First-principles data

We ran r²SCAN with HSE06 band edges on crystalline Hf₃NbC₄ on top of Al₂O₃, with 2 interfacial O atoms per nm² (remark: a learned potential made the glass; doubtful) and found that its Schottky barrier to the valence band is 2.901 eV.
When crystalline W₃HfN₄ on top of ZrO₂, with 2 interfacial O atoms per nm² is calculated with r²SCAN with HSE06 band edges (remark: a learned potential made the glass; doubtful), the Schottky barrier to the valence band is 3.875 eV.
We ran r²SCAN with HSE06 band edges on crystalline Ti₃NbC₄ on top of ZrO₂ (remark: a learned potential made the glass; doubtful) and found that its Schottky barrier to the valence band is 3.589 eV.
We ran r²SCAN with HSE06 band edges on Al₃Cd on top of SiO₂ (remark: a learned potential made the glass; doubtful) and found that its Schottky barrier to the valence band is 5.249 eV.
When crystalline Hf₃ZrN₄ on top of HfSiO₄, with 2 interfacial O atoms per nm² is calculated with r²SCAN with HSE06 band edges (remark: a learned potential made the glass; doubtful), the Schottky barrier to the valence band is 4.658 eV.
We ran r²SCAN with hybrid band edges on the GaN–Ti₀.₆Ca₀.₄O₁.₁₆N₀.₂₉ interface (remark: a learned potential made the glass) and found that its ΔEv (GaN relative to Ti₀.₆Ca₀.₄O₁.₁₆N₀.₂₉) is -0.126 eV.
When the GaN–Al₀.₉Si₀.₁O₀.₉₄N₀.₄ interface is calculated with r²SCAN with hybrid band edges (remark: a learned potential made the glass), the ΔEv (GaN relative to Al₀.₉Si₀.₁O₀.₉₄N₀.₄) is 0.212 eV.
When In₃Cr on top of HfO₂ is calculated with r²SCAN with HSE06 band edges (remark: a learned potential made the glass; doubtful), the Schottky barrier to the valence band is 4.05 eV.
We ran r²SCAN with HSE06 band edges on Sn₃Ni on top of ZrO₂ (remark: a learned potential made the glass; doubtful) and found that its Schottky barrier to the valence band is 3.62 eV.
We ran r²SCAN with HSE06 band edges on crystalline V3MoC4 on amorphous Al2O3 with 4.5 O/nm² between them (remark: a learned potential made the glass; doubtful) and found that its Schottky barrier to the valence band is 3.962 eV.
When crystalline Mo₃Pd on top of HfSiO₄, with 2 interfacial O atoms per nm² is calculated with r²SCAN with HSE06 band edges (remark: a learned potential made the glass; doubtful), the Schottky barrier to the valence band is 4.10 eV.
When crystalline Ir on top of HfO₂, with 4.5 interfacial O atoms per nm² is calculated with r²SCAN with HSE06 band edges (remark: a learned potential made the glass; doubtful), the Schottky barrier to the valence band is 2.113 eV.